First-principles data

- cubic yttrium(III) oxide, O interstitial neighboring an O interstitial, charge -1, spin 1/2, about C1 symmetry, nucleus: Y with 7 O at 2.26 to 2.36 Å, 2.26 Å from the atom with the most spin: r2SCAN on HSE06 geometries (remark: this charge is never the stable one; the isotropic part lacks core polarization) ⁸⁹Y isotropic hyperfine coupling constant 7.43 MHz, axial component b of the ⁸⁹Y hyperfine tensor (where A∥ = a + 2b) -0.54 MHz